Simulation summary

tetragonal Tl3SbBr6 in #84; r2SCAN+rVV10; hole effective mass in the ab plane 0.71 m_0; hole effective mass along c 3.6 m_0